Simulation summary

When the breakup of Rh(acac)* into adsorbed Rh and adsorbed acac on Rh(100) (acac: acetylacetonate) is calculated with RPBE//rev-vdW-DF2 (remark: this method puts whole depositions too far uphill), the reaction energy (each species adsorbed separately) is -0.04 eV.
We ran rev-vdW-DF2 on the reaction CH3N* → CH2N* + H* on Al/Ru-terminated RuAl(110) (remark: not checked against measurements) and found that its reaction energy (each species adsorbed separately) is -0.25 eV.